* orthorhombic LaTe2 [No. 28]: r²SCAN T_vis (daylight, 200 nm thick film) 0.00 %, LSPR quality factor −ε′/ε″ (λ = 555 nm) 0.00, 555 nm reflectivity 32 %, reflectivity difference ΔR between polarisations at λ = 555 nm 5 points